Simulation summary

Task: estimate the DFT (r2SCAN) result for Cs2KTl3F6 (C2/m).
Answer: energy separation between the two highest valence bands 0.00 eV

Task: estimate the DFT (r2SCAN) result for SrCaY2 (P4mm).
Answer: Sr 4d contribution to N(E$_{F}$) in states per eV per Sr atom 0.50, Ca 3d contribution to N(E$_{F}$) in states per eV per Ca atom 0.47 and Y 4d contribution to N(E$_{F}$) in states per eV per Y atom 0.88

Task: estimate the DFT (r2SCAN) result for LaY$_{2}$Mg$_{3}$Ir$_{2}$Pt (Amm2).
Answer: interband imaginary permittivity ε″ at 3 eV 13 and interband imaginary permittivity ε″ at 5 eV 6.4

Q: What does DFT (r2SCAN) give for Ca$_{2}$Pd$_{3}$Si$_{5}$ (Ibam)?
A: The interband imaginary permittivity ε″ at 3 eV is 10 and the interband imaginary permittivity ε″ at 5 eV is 7.9.

Q: What does r2SCAN+rVV10 give for Cs$_{3}$Ce$_{3}$MnS$_{8}$ (R$\bar{3}$m)?
A: The volume magnetization μ$_{0M}$ is 0.15 T and the spin polarization of the density of states at the Fermi level is 100 %.

Q: What does DFT (r2SCAN) give for Li$_{2}$AgTcCl$_{8}$ (C2/m)?
A: The electron effective mass is 1.50 mₑ.

Task: estimate the DFT (r2SCAN) result for Ni7Pt5 (P2).
Answer: N(E$_{F}$) with SOC 0.80 per eV per atom and cohesive energy with SOC 4.90 eV per atom

Task: estimate the DFT (r2SCAN) result for Gd2TcGa6 (Fm-3m, cubic).
Answer: magnetization M 0.16 μ_B/atom